Computed values

Q: What does r2SCAN+U give for stibivanite (VSb₂O₅) [C2/c, no. 15] (evaluated at temperature T = 600 K)?
A: The 50% quantile of the κ_L-weighted phonon frequency distribution for a 100 nm grain size is 59 1/cm and the 90% quantile of the κ_L-weighted phonon frequency distribution for a 100 nm grain size is 451 1/cm.

Task: estimate the r2SCAN+U result for monoclinic Mg₃MnO₂(BO₃)₂ [C2/m, no. 12] (evaluated at temperature T = 300 K).
Answer: 50% quantile of the κ_L-weighted phonon frequency distribution for a 100 nm grain size 166 1/cm and 90% quantile of the κ_L-weighted phonon frequency distribution for a 100 nm grain size 320 1/cm